Computed values

r2SCAN + T-matrix run on diamond-cubic germanium, substitutional gold impurity, charge -1 (remark: not checked against measurements; rough, as its electronic state depends on the k-points; sensitive to a small gap between the defect's levels) finished: resonance frequency for phonon scattering = 1.3 THz